Relaxed structures from a DFT study of these cases:
- O on N's site with added H near the interface of Si3N4 on the polar faces of Al0.25Ga0.75N
- O on N's site near the interface of Si3N4 on the polar faces of Al0.25Ga0.75N

They can include metastable forms and reference structures, such as a clean host or a free molecule. Learned potentials proposed many of the starting structures, and made any amorphous part.

A periodic cell (Al20Ga55H21N145OSi50, net moment 1 μB), relaxed in r2SCAN:
292
Lattice="11.4786 0 0 -0.4415 11.4701 0 -0.3003 -0.2072 23.7841" pbc="T T T"
H 7.266 10.32 0.013
N 10.197 1.198 0.466
N 0.042 6.631 0.534
N 9.172 4.407 0.674
N 6.987 1.98 0.773
N 3.829 2.714 0.83
N 0.748 3.52 0.833
N 6.088 5.026 0.762
N 2.124 8.898 0.83
N 10.56 9.679 0.813
N 4.302 11.079 0.772
N 1.634 0.415 0.937
N 3.1 5.803 0.938
N 8.301 7.37 0.914
N 5.24 8.041 0.9
N 7.465 10.423 0.998
Ga 8.739 2.495 1.235
Al 0.403 1.677 1.346
Ga 10.139 7.855 1.323
Al 9.248 10.968 1.302
Ga 6.534 0.279 1.417
Ga 3.357 0.893 1.431
Ga 5.686 3.187 1.391
Ga 10.949 4.87 1.392
Ga 7.833 5.57 1.437
Al 4.762 6.268 1.442
Ga 1.791 7.048 1.363
Al 0.838 10.187 1.403
Ga 2.576 4.096 1.45
Ga 6.983 8.633 1.532
Ga 3.899 9.33 1.486
N 8.787 2.512 3.245
N 9.226 10.935 3.223
N 0.356 1.752 3.263
N 5.659 3.318 3.349
N 10.963 4.84 3.305
N 10.101 7.838 3.289
N 0.859 10.073 3.316
N 6.525 0.205 3.364
N 3.489 0.952 3.377
N 2.574 4.054 3.398
N 7.821 5.543 3.361
N 4.823 6.327 3.365
N 1.737 7.111 3.364
N 6.943 8.612 3.442
N 3.894 9.319 3.412
Ga 1.682 0.444 3.911
Ga 10.096 1.24 3.933
Ga 6.995 2.012 3.925
Ga 9.2 4.281 3.942
Al 3.041 5.826 3.916
Ga 10.545 9.649 3.918
Ga 3.901 2.751 3.981
Ga 0.804 3.513 3.959
Al 6.083 5.053 3.965
Ga -0.029 6.601 3.971
Ga 8.323 7.338 3.958
Al 5.212 8.077 4.005
Al 2.136 8.855 3.986
Ga 7.454 10.435 3.959
Ga 4.342 11.142 4.027
N 2.998 5.841 5.844
N 1.692 0.455 5.886
N 10.097 1.221 5.888
N 6.985 1.955 5.898
N 3.893 2.748 5.925
N 0.775 3.539 5.917
N 9.252 4.295 5.895
N 6.103 5.039 5.852
N -0.027 6.55 5.938
N 8.326 7.353 5.909
N 5.188 8.128 5.887
N 2.164 8.85 5.891
N 10.534 9.638 5.888
N 7.422 10.454 5.915
N 4.369 11.127 5.98
Ga 10.108 7.851 6.448
Al 6.546 0.212 6.528
Ga 8.76 2.491 6.507
Ga 5.667 3.254 6.529
Ga 2.569 4.048 6.518
Al 10.98 4.79 6.512
Ga 7.869 5.543 6.485
Ga 4.774 6.318 6.511
Al 1.727 7.095 6.48
Ga 6.97 8.648 6.492
Al 3.891 9.366 6.519
Ga 0.834 10.143 6.544
Ga 9.209 10.913 6.539
Ga 3.453 0.961 6.558
Ga 0.384 1.732 6.554
N 6.539 0.213 8.433
N 10.989 4.788 8.412
N 7.823 5.544 8.425
N 1.725 7.102 8.374
O 10.091 7.862 8.433
N 6.946 8.63 8.44
N 3.919 9.33 8.411
N 3.427 1.003 8.524
N 0.418 1.696 8.529
N 8.756 2.501 8.451
N 5.629 3.282 8.489
N 2.611 4.008 8.482
N 4.83 6.318 8.473
N 0.851 10.193 8.519
N 9.216 10.904 8.493
Ga 9.197 4.303 9.032
Al 6.099 5.025 9.05
Ga 0.007 6.555 9.034
Ga 8.247 7.335 9.019
Al 5.215 8.094 9.029
Ga 10.086 1.24 9.115
Ga 6.98 1.996 9.093
Al 3.9 2.757 9.103
Ga 0.847 3.506 9.135
Ga 3.029 5.812 9.089
Ga 2.155 8.863 9.123
Ga 7.43 10.413 9.095
Ga 4.312 11.136 9.067
Al 1.729 0.462 9.172
Ga 10.584 9.761 9.244
N 6.13 5.006 10.942
N -0.019 6.647 10.938
N 8.354 7.385 10.909
N 5.216 8.091 10.915
N 3.905 2.77 11.003
N 9.195 4.315 10.953
N 2.965 5.846 11.036
N 4.264 11.052 11.009
N 1.693 0.461 11.096
N 10.069 1.3 11.058
N 7.039 1.985 11.065
N 0.82 3.498 11.132
N 2.186 8.81 11.087
N 7.435 10.419 11.054
N 10.568 9.769 11.235
Ga 10.967 4.864 11.531
Ga 6.465 0.172 11.596
Al 8.785 2.58 11.585
Ga 5.671 3.234 11.634
Ga 7.862 5.62 11.585
Ga 4.785 6.277 11.557
Ga 10.104 7.914 11.6
Ga 6.987 8.606 11.566
Al 3.934 9.272 11.612
Ga 3.48 0.975 11.713
Al 0.353 1.708 11.659
Al 1.674 7.078 11.679
Ga 2.605 4.061 11.785
Ga 9.131 11.036 11.794
Ga 0.956 10.128 11.895
H 0.235 1.53 13.238
H 3.73 1.135 13.293
N 6.092 0.018 13.427
N 8.938 2.949 13.391
N 6.981 8.28 13.447
N 10.794 5.205 13.453
N 8.075 5.775 13.498
N 5.006 6.114 13.454
N 1.393 7.157 13.548
N 9.992 7.817 13.49
N 4.062 8.695 13.559
N 5.572 3.15 13.726
N 2.95 4.281 13.658
N 9.013 0.012 13.829
N 1.589 9.836 13.83
H 6.545 3.398 13.944
H -0.016 4.537 13.874
Si 9.147 4.569 13.938
Si 8.396 7.419 14.008
Si 5.49 7.621 14.045
H 4.263 9.629 13.956
Si -0.214 6.845 14.118
Si 4.553 4.66 14.212
H 0.441 2.655 14.293
Si 2.387 8.345 14.323
H 9.314 10.983 14.374
Si 5.592 1.351 14.451
Si 6.949 11.198 14.498
Si 8.83 1.732 14.58
N 0.549 3.394 15.004
Si 2.171 3.902 15.121
Si 0.897 10.607 15.117
N 7.247 1.399 15.156
N 1.521 0.81 15.379
N 10.669 10.65 15.536
N 9.202 4.326 15.605
N 3.369 2.741 15.707
N 8.465 7.864 15.713
N 4.651 0.464 15.774
N 10.091 1.843 15.777
N 5.689 7.657 15.756
N 6.581 10.181 15.791
N 4.707 4.84 15.944
N -0.384 6.797 15.869
Si 10.617 3.462 16.03
N 2.807 8.045 16.011
Si -0.105 0.811 16.139
Si 3.019 1.181 16.145
H 9.042 5.119 16.213
N 1.948 5.257 16.246
Si 7.034 8.593 16.297
Si 4.537 3.349 16.839
Si 9.804 7.589 16.751
Si 4.371 7.93 16.752
N 1.283 10.026 16.757
Si 5.262 10.866 16.782
H 6.422 2.07 16.925
Si 0.499 5.756 17.006
Si 3.441 5.398 17.054
Si -0.368 10.202 17.157
N 4.242 9.576 17.39
N 11.073 4.214 17.47
Si 2.507 9.165 17.457
N 5.695 2.37 17.582
H 6.81 6.047 17.69
N 2.589 1.356 17.792
N 10.297 8.919 17.796
N -0.148 0.319 17.864
N 9.397 6.437 17.941
N 6.851 0.123 18.033
N 4.055 6.703 17.954
N 7.083 8.769 18.009
N 3.49 4.008 18.054
H 2.031 0.62 18.197
N 0.605 6.749 18.443
H 8.746 2.141 18.497
Si 7.926 5.994 18.648
Si 7.37 10.362 18.737
Si 2.666 2.737 18.793
Si 10.06 3.888 18.909
Si 5.915 1.28 19.01
N 9.639 2.208 18.979
N 8.352 4.43 19.195
Si 10.566 6.514 19.226
N 2.106 8.849 19.192
Si 10.358 0.687 19.277
N 8.975 10.673 19.363
Si 10.108 9.298 19.5
Si 6.499 8.127 19.573
Si 4.272 6.279 19.677
N 4.976 -0.059 19.809
N 1.291 3.029 19.82
Si 1.604 7.269 19.796
N 10.926 4.98 19.933
N 3.804 2.308 19.982
N 5.423 4.906 20.017
N 2.563 5.86 20.13
N 7.497 6.863 20.101
N 4.892 7.925 20.127
N 6.396 2.48 20.231
N 9.898 7.772 20.172
N 6.637 9.756 20.174
Si 7.107 4.048 20.293
N 2.139 0.32 20.363
Si 1.715 10.065 20.436
Si 1.122 4.655 20.469
N -0.03 9.889 20.455
Si 3.771 0.746 20.649
Si 4.891 3.374 20.611
Si 4.779 9.739 20.657
Si 1.123 1.597 20.906
N 10.984 0.937 20.994
H -0.39 10.705 20.969
Si 8.693 7.375 21.323
N 0.705 7.37 21.415
H 0.164 8.235 21.375
N 3.135 9.878 21.53
Si 7.259 10.097 21.772
N 8.363 0.286 22.01
N 7.345 4.324 22.031
N 0.773 4.83 22.182
N 9.545 6.031 22.215
N 8.205 8.749 22.175
H 7.56 0.832 22.344
N 4.069 0.944 22.328
N 4.504 3.651 22.267
N 5.528 10.15 22.261
Si 9.805 1.256 22.37
N 1.665 2.297 22.392
N 10.105 3.037 22.373
H 5.47 6.144 22.391
Si -0.164 6.243 22.498
Si 8.955 4.405 22.684
Si 5.762 4.753 22.793
Si 4.046 10.83 22.808
Si 3.419 2.415 22.894
Si 0.367 3.35 22.893
H 1.899 8.672 23.592
H 10.208 9.448 23.572
H 7.945 7.321 23.686
H 4.969 7.892 23.663

A periodic cell (Al20Ga55H21N145OSi50, charge +1), relaxed in r2SCAN:
292
Lattice="11.4786 0 0 -0.4415 11.4701 0 -0.3003 -0.2072 23.7841" pbc="T T T"
H 7.274 10.32 0.021
N 10.195 1.202 0.476
N 0.04 6.633 0.543
N 9.173 4.409 0.682
N 6.989 1.983 0.786
N 3.83 2.717 0.834
N 0.748 3.524 0.839
N 6.088 5.03 0.767
N 2.123 8.9 0.839
N 10.56 9.681 0.822
N 4.302 11.082 0.776
N 8.303 7.373 0.922
N 5.243 8.045 0.909
N 1.634 0.418 0.952
N 3.099 5.807 0.955
N 7.467 10.425 1.007
Ga 8.742 2.498 1.232
Al 0.401 1.681 1.349
Ga 10.139 7.857 1.326
Al 9.248 10.972 1.306
Ga 6.533 0.28 1.415
Ga 3.36 0.896 1.43
Ga 5.685 3.192 1.389
Ga 10.95 4.873 1.394
Ga 7.833 5.572 1.439
Al 4.764 6.271 1.444
Ga 1.789 7.051 1.366
Al 0.837 10.189 1.407
Ga 2.576 4.096 1.451
Ga 6.985 8.635 1.537
Ga 3.9 9.334 1.488
N 8.789 2.514 3.25
N 9.227 10.937 3.233
N 0.355 1.756 3.27
N 10.963 4.846 3.313
N 10.1 7.843 3.3
N 0.856 10.076 3.325
N 6.525 0.206 3.368
N 3.489 0.955 3.381
N 5.659 3.322 3.353
N 2.573 4.056 3.403
N 7.823 5.548 3.369
N 4.824 6.33 3.37
N 1.733 7.114 3.374
N 3.894 9.321 3.417
N 6.947 8.613 3.452
Ga 1.683 0.448 3.907
Ga 10.095 1.244 3.934
Ga 6.994 2.014 3.919
Ga 9.2 4.283 3.94
Al 3.042 5.828 3.911
Ga 10.545 9.653 3.918
Ga 3.901 2.754 3.979
Ga 0.805 3.517 3.957
Al 6.083 5.055 3.965
Ga -0.031 6.606 3.976
Ga 8.325 7.341 3.963
Al 5.212 8.079 4.005
Al 2.137 8.858 3.988
Ga 7.452 10.438 3.958
Ga 4.342 11.145 4.025
N 2.996 5.844 5.845
N 1.69 0.458 5.889
N 10.096 1.223 5.894
N 6.986 1.958 5.896
N 3.892 2.751 5.926
N 0.773 3.543 5.918
N 9.25 4.297 5.897
N 6.103 5.043 5.855
N 8.334 7.359 5.925
N 5.189 8.13 5.89
N 2.162 8.854 5.895
N 10.533 9.645 5.896
N 7.421 10.457 5.918
N -0.035 6.559 5.954
N 4.368 11.13 5.981
Ga 10.111 7.864 6.447
Al 6.544 0.216 6.524
Ga 8.757 2.494 6.503
Ga 5.666 3.256 6.525
Ga 2.569 4.05 6.514
Al 10.978 4.792 6.511
Ga 7.868 5.544 6.481
Ga 4.772 6.319 6.508
Al 1.728 7.099 6.48
Ga 6.967 8.652 6.489
Al 3.893 9.37 6.516
Ga 0.837 10.147 6.539
Ga 9.204 10.918 6.535
Ga 3.453 0.964 6.554
Ga 0.384 1.737 6.55
N 6.538 0.215 8.431
N 8.755 2.499 8.448
N 10.983 4.795 8.41
N 7.831 5.551 8.422
N 1.721 7.105 8.373
N 6.95 8.63 8.438
N 3.92 9.332 8.408
N 3.421 1 8.52
N 0.414 1.698 8.526
N 5.63 3.284 8.485
N 2.608 4.008 8.479
N 4.828 6.318 8.47
O 10.104 7.901 8.458
N 0.84 10.181 8.521
N 9.211 10.898 8.493
Ga 9.196 4.301 9.031
Al 6.099 5.026 9.048
Ga 0.016 6.548 9.037
Ga 8.238 7.335 9.022
Al 5.214 8.093 9.026
Ga 10.083 1.242 9.111
Ga 6.976 1.998 9.092
Al 3.898 2.757 9.101
Ga 0.847 3.508 9.135
Ga 3.03 5.81 9.089
Ga 2.163 8.861 9.121
Ga 7.42 10.415 9.093
Ga 4.31 11.138 9.066
Al 1.724 0.46 9.168
Ga 10.582 9.787 9.241
N 9.194 4.315 10.948
N 6.13 5.005 10.939
N -0.025 6.653 10.931
N 8.357 7.388 10.903
N 5.214 8.09 10.91
N 3.902 2.768 10.998
N 2.962 5.845 11.032
N 7.429 10.415 11.048
N 4.262 11.052 11.003
N 1.683 0.452 11.086
N 10.065 1.295 11.052
N 7.038 1.984 11.06
N 0.816 3.498 11.129
N 2.182 8.809 11.079
N 10.557 9.757 11.21
Ga 10.964 4.864 11.533
Ga 6.459 0.174 11.596
Al 8.783 2.581 11.582
Ga 5.667 3.231 11.637
Ga 7.86 5.619 11.586
Ga 4.783 6.275 11.559
Ga 10.099 7.905 11.611
Ga 6.981 8.602 11.566
Al 3.934 9.272 11.612
Ga 3.472 0.972 11.714
Al 0.35 1.706 11.656
Al 1.674 7.076 11.679
Ga 2.606 4.058 11.788
Ga 9.116 11.038 11.783
Ga 0.96 10.124 11.887
H 0.226 1.496 13.23
H 3.683 1.117 13.285
N 6.095 0.02 13.425
N 8.946 2.95 13.383
N 10.796 5.208 13.449
N 6.981 8.281 13.442
N 8.079 5.776 13.491
N 5.009 6.113 13.451
N 1.391 7.158 13.542
N 9.992 7.823 13.492
N 4.059 8.699 13.552
N 5.577 3.146 13.726
N 2.952 4.283 13.655
N 9.027 -0.004 13.801
N 1.572 9.836 13.813
H 6.55 3.399 13.941
H -0.014 4.54 13.874
Si 9.15 4.57 13.936
Si 8.395 7.42 14.011
Si 5.488 7.622 14.045
H 4.261 9.631 13.953
Si -0.212 6.847 14.121
Si 4.555 4.661 14.215
H 0.446 2.652 14.298
Si 2.384 8.347 14.318
H 9.326 10.975 14.362
Si 5.615 1.352 14.462
Si 6.959 11.188 14.488
Si 8.845 1.729 14.569
N 0.55 3.398 14.997
N 7.269 1.39 15.148
Si 2.173 3.904 15.121
Si 0.894 10.61 15.111
N 1.525 0.812 15.375
N 10.668 10.653 15.53
N 9.204 4.326 15.601
N 3.372 2.745 15.705
N 8.464 7.861 15.713
N 4.661 0.472 15.77
N 10.1 1.842 15.767
N 5.688 7.66 15.753
N 6.589 10.18 15.787
N 4.709 4.843 15.944
N -0.385 6.797 15.868
Si 10.619 3.463 16.029
N 2.806 8.05 16.002
Si -0.1 0.812 16.141
Si 3.023 1.184 16.143
H 9.037 5.114 16.213
N 1.949 5.26 16.243
Si 7.035 8.593 16.3
Si 4.369 7.933 16.748
N 1.281 10.022 16.746
Si 4.539 3.351 16.842
Si 9.803 7.588 16.753
Si 5.268 10.869 16.782
H 6.433 2.081 16.936
Si 0.5 5.756 17.008
Si 3.441 5.4 17.054
Si -0.37 10.2 17.152
N 4.242 9.58 17.383
N 11.075 4.214 17.47
Si 2.506 9.169 17.455
N 5.698 2.375 17.585
H 6.809 6.047 17.694
N 2.593 1.358 17.79
N 10.296 8.919 17.794
N -0.146 0.318 17.862
N 9.397 6.435 17.942
N 6.852 0.125 18.033
N 4.052 6.708 17.952
N 7.081 8.771 18.01
N 3.49 4.01 18.053
H 2.037 0.62 18.195
N 0.604 6.751 18.442
H 8.743 2.143 18.51
Si 7.926 5.994 18.651
Si 7.37 10.364 18.739
Si 2.668 2.738 18.794
Si 10.061 3.889 18.911
Si 5.915 1.281 19.014
N 9.643 2.208 18.979
N 8.354 4.43 19.199
Si 10.566 6.514 19.227
N 2.105 8.853 19.19
Si 10.359 0.687 19.277
N 8.977 10.674 19.362
Si 10.108 9.299 19.5
Si 6.5 8.127 19.575
Si 4.272 6.282 19.677
N 4.977 -0.059 19.813
N 1.294 3.031 19.825
Si 1.604 7.272 19.796
N 10.929 4.981 19.935
N 3.808 2.308 19.982
N 5.423 4.908 20.021
N 2.563 5.863 20.131
N 7.497 6.864 20.104
N 4.891 7.927 20.127
N 6.398 2.48 20.236
N 9.899 7.773 20.174
N 6.639 9.756 20.176
Si 7.109 4.048 20.296
N 2.139 0.323 20.365
Si 1.715 10.068 20.436
Si 1.125 4.658 20.471
N -0.03 9.891 20.454
Si 4.892 3.375 20.613
Si 3.772 0.746 20.651
Si 4.78 9.739 20.659
Si 1.124 1.599 20.909
N 10.984 0.939 20.998
H -0.39 10.704 20.971
Si 8.693 7.377 21.325
N 0.704 7.373 21.419
H 0.162 8.237 21.377
N 3.135 9.88 21.532
Si 7.259 10.096 21.775
N 8.365 0.286 22.014
N 7.346 4.327 22.037
N 0.774 4.833 22.187
N 9.546 6.034 22.221
N 8.206 8.749 22.184
H 7.557 0.836 22.331
N 4.069 0.946 22.332
N 4.505 3.653 22.271
N 5.529 10.149 22.266
Si 9.804 1.26 22.368
N 1.663 2.297 22.398
N 10.105 3.039 22.381
H 5.468 6.149 22.398
Si -0.164 6.245 22.499
Si 8.956 4.409 22.687
Si 5.762 4.757 22.794
Si 4.047 10.83 22.808
Si 3.42 2.417 22.895
Si 0.367 3.353 22.896
H 1.897 8.675 23.601
H 10.205 9.449 23.581
H 7.947 7.327 23.695
H 4.974 7.898 23.671

A periodic cell (Al20Ga55H21N145OSi50, charge +1), relaxed in HSE06:
292
Lattice="11.4786 0 0 -0.4415 11.4701 0 -0.3003 -0.2072 23.7841" pbc="T T T"
H 7.301 10.313 0.023
N 10.198 1.201 0.476
N 0.038 6.631 0.537
N 9.174 4.408 0.679
N 6.992 1.981 0.806
N 3.831 2.715 0.831
N 0.75 3.522 0.836
N 6.089 5.027 0.764
N 2.123 8.9 0.848
N 10.562 9.68 0.834
N 4.305 11.076 0.769
N 8.307 7.372 0.926
N 5.245 8.042 0.917
N 1.636 0.415 0.968
N 3.099 5.806 0.977
N 7.472 10.42 1.011
Ga 8.746 2.496 1.235
Ga 10.141 7.856 1.332
Al 9.252 10.971 1.316
Ga 6.537 0.273 1.415
Ga 3.365 0.894 1.429
Al 0.404 1.679 1.352
Ga 5.686 3.192 1.39
Ga 10.952 4.872 1.389
Ga 7.833 5.571 1.437
Ga 1.786 7.051 1.369
Al 0.838 10.188 1.423
Ga 2.577 4.091 1.453
Al 4.766 6.268 1.451
Ga 6.988 8.631 1.543
Ga 3.901 9.33 1.491
N 9.228 10.935 3.241
N 0.356 1.755 3.274
N 8.793 2.513 3.252
N 10.964 4.845 3.31
N 10.101 7.839 3.306
N 0.858 10.074 3.337
N 6.527 0.202 3.369
N 3.494 0.953 3.381
N 5.661 3.32 3.354
N 2.574 4.051 3.405
N 7.826 5.545 3.369
N 4.828 6.328 3.376
N 1.731 7.112 3.377
N 3.897 9.32 3.42
N 6.949 8.611 3.458
Ga 1.688 0.448 3.905
Ga 10.097 1.242 3.936
Ga 6.997 2.011 3.915
Ga 9.202 4.281 3.941
Al 3.043 5.826 3.906
Ga 10.546 9.649 3.924
Ga 3.904 2.753 3.981
Ga 0.804 3.517 3.957
Al 6.086 5.052 3.967
Ga -0.03 6.602 3.979
Ga 8.325 7.337 3.967
Al 5.213 8.077 4.008
Al 2.14 8.853 3.992
Ga 7.452 10.436 3.962
Ga 4.345 11.142 4.028
N 2.998 5.84 5.844
N 1.693 0.456 5.889
N 10.098 1.22 5.896
N 6.987 1.955 5.896
N 3.894 2.747 5.927
N 0.774 3.541 5.918
N 9.251 4.294 5.898
N 6.106 5.039 5.857
N 8.335 7.356 5.929
N 5.192 8.127 5.892
N 2.164 8.851 5.899
N 10.534 9.641 5.9
N 7.424 10.453 5.921
N -0.034 6.557 5.956
N 4.369 11.127 5.983
Al 6.546 0.213 6.525
Ga 0.386 1.733 6.549
Ga 8.758 2.491 6.503
Ga 5.667 3.252 6.524
Ga 2.57 4.048 6.513
Al 10.979 4.788 6.513
Ga 7.869 5.541 6.483
Ga 4.773 6.316 6.505
Al 1.731 7.094 6.479
Ga 10.112 7.861 6.45
Ga 6.968 8.65 6.491
Al 3.896 9.366 6.516
Ga 0.838 10.145 6.538
Ga 9.206 10.916 6.537
Ga 3.454 0.962 6.555
N 6.54 0.212 8.432
N 8.756 2.495 8.448
N 10.984 4.792 8.412
N 7.833 5.548 8.424
N 1.722 7.101 8.374
N 6.952 8.627 8.441
N 3.922 9.328 8.409
N 3.424 0.997 8.52
N 0.414 1.694 8.524
N 5.632 3.28 8.484
N 2.609 4.006 8.477
N 4.828 6.314 8.469
O 10.104 7.896 8.46
N 0.84 10.177 8.519
N 9.212 10.895 8.495
Ga 9.196 4.296 9.031
Al 6.099 5.023 9.049
Ga 0.017 6.545 9.035
Ga 8.237 7.331 9.024
Al 5.215 8.088 9.025
Ga 10.084 1.239 9.109
Ga 6.977 1.996 9.091
Al 3.898 2.755 9.1
Ga 0.85 3.503 9.131
Ga 3.031 5.807 9.089
Ga 2.164 8.857 9.116
Ga 7.42 10.412 9.095
Ga 4.313 11.134 9.064
Al 1.725 0.457 9.165
Ga 10.585 9.787 9.243
N 9.196 4.312 10.948
N 6.13 5 10.939
N -0.026 6.649 10.931
N 8.356 7.384 10.904
N 5.215 8.083 10.91
N 10.066 1.291 11.049
N 3.902 2.765 10.997
N 2.962 5.842 11.031
N 4.266 11.045 11.002
N 1.683 0.446 11.081
N 7.037 1.98 11.059
N 0.818 3.497 11.122
N 2.18 8.806 11.075
N 7.43 10.41 11.051
N 10.556 9.753 11.21
Ga 10.966 4.859 11.532
Ga 6.46 0.17 11.598
Al 0.353 1.705 11.646
Al 8.784 2.577 11.579
Ga 5.668 3.226 11.634
Ga 7.861 5.614 11.585
Ga 4.783 6.269 11.56
Ga 10.099 7.9 11.612
Ga 6.981 8.597 11.568
Al 3.932 9.264 11.605
Ga 3.474 0.966 11.705
Al 1.673 7.073 11.678
Ga 2.606 4.055 11.786
Ga 9.117 11.037 11.781
Ga 0.96 10.119 11.884
H 0.237 1.495 13.221
H 3.678 1.111 13.282
N 6.099 0.031 13.428
N 8.948 2.946 13.379
N 10.8 5.201 13.448
N 6.978 8.268 13.443
N 8.083 5.767 13.489
N 5.011 6.1 13.452
N 1.385 7.16 13.541
N 9.987 7.812 13.492
N 4.056 8.687 13.549
N 5.573 3.138 13.731
N 2.949 4.282 13.656
N 9.027 0.001 13.805
N 1.57 9.833 13.812
H 6.543 3.395 13.945
H -0.015 4.535 13.878
Si 9.156 4.564 13.93
H 4.262 9.617 13.946
Si 8.391 7.408 14.012
Si 5.486 7.61 14.043
Si -0.217 6.84 14.12
Si 4.549 4.652 14.219
H 0.455 2.648 14.309
Si 2.381 8.346 14.315
H 9.324 10.984 14.367
Si 5.62 1.358 14.468
Si 6.959 11.197 14.492
Si 8.849 1.731 14.57
N 0.555 3.396 15.003
Si 2.175 3.909 15.126
Si 0.898 10.608 15.112
N 7.273 1.392 15.152
N 1.531 0.809 15.378
N 10.674 10.656 15.528
N 9.208 4.318 15.594
N 3.373 2.749 15.704
N 8.46 7.855 15.712
N 4.665 0.482 15.77
N 10.108 1.842 15.763
N 5.686 7.659 15.75
N 6.588 10.182 15.786
N 4.699 4.842 15.947
N -0.391 6.79 15.865
Si 10.622 3.462 16.027
N 2.806 8.05 16
Si -0.092 0.811 16.139
Si 3.027 1.188 16.144
H 9.036 5.102 16.207
N 1.943 5.259 16.25
Si 7.032 8.593 16.293
Si 4.37 7.935 16.745
N 1.281 10.02 16.743
Si 4.532 3.352 16.845
Si 9.802 7.583 16.751
Si 5.269 10.872 16.78
H 6.418 2.068 16.935
Si 0.488 5.753 17.008
Si 3.434 5.401 17.056
Si -0.369 10.2 17.149
Si 2.506 9.165 17.447
N 4.238 9.581 17.372
N 11.068 4.218 17.468
N 5.687 2.368 17.583
H 6.809 6.054 17.698
N 2.59 1.365 17.786
N 10.294 8.917 17.787
N -0.145 0.316 17.858
N 9.4 6.432 17.942
N 4.048 6.71 17.95
N 6.84 0.126 18.032
N 7.077 8.774 18.006
N 3.492 4.013 18.059
H 2.034 0.627 18.191
N 0.6 6.752 18.438
H 8.735 2.15 18.547
Si 7.929 5.997 18.653
Si 7.364 10.367 18.732
Si 2.673 2.737 18.798
Si 10.062 3.895 18.908
Si 5.899 1.286 19.013
N 9.653 2.214 18.976
N 8.356 4.434 19.202
Si 10.566 6.518 19.228
N 2.107 8.85 19.182
Si 10.363 0.688 19.275
N 8.975 10.677 19.351
Si 10.105 9.301 19.488
Si 6.499 8.129 19.569
Si 4.27 6.285 19.672
N 4.979 -0.062 19.812
N 1.303 3.036 19.828
Si 1.601 7.27 19.785
N 10.933 4.984 19.933
N 3.818 2.297 19.977
N 5.421 4.911 20.03
N 2.56 5.866 20.125
N 7.495 6.865 20.102
N 4.892 7.931 20.119
N 6.397 2.489 20.227
N 9.893 7.779 20.17
N 6.639 9.757 20.171
Si 7.104 4.06 20.295
N 2.138 0.324 20.357
N -0.028 9.893 20.435
Si 1.717 10.067 20.421
Si 1.127 4.664 20.469
Si 4.894 3.372 20.613
Si 3.77 0.735 20.653
Si 4.782 9.743 20.651
Si 1.128 1.603 20.905
N 10.988 0.938 20.998
H -0.386 10.704 20.953
Si 8.688 7.378 21.32
H 0.146 8.225 21.348
N 0.693 7.366 21.399
N 3.139 9.892 21.517
Si 7.26 10.092 21.768
N 8.374 0.276 22.02
N 7.345 4.327 22.035
N 0.773 4.831 22.184
N 9.543 6.032 22.216
N 8.197 8.742 22.183
H 7.566 0.83 22.319
N 4.065 0.942 22.332
N 4.506 3.646 22.269
N 5.53 10.149 22.256
Si 9.81 1.255 22.371
N 1.664 2.297 22.397
N 10.106 3.034 22.385
H 5.459 6.144 22.397
Si -0.17 6.24 22.489
Si 8.956 4.407 22.686
Si 5.761 4.753 22.789
Si 4.05 10.829 22.8
Si 3.419 2.414 22.892
Si 0.366 3.35 22.894
H 1.889 8.683 23.612
H 10.214 9.453 23.595
H 7.955 7.331 23.7
H 4.977 7.888 23.682
